Computed values

[r²SCANh] Li2CaSn2Te4 [R3m]: total magnetic moment per atom = 0.0 Bohr magnetons per atom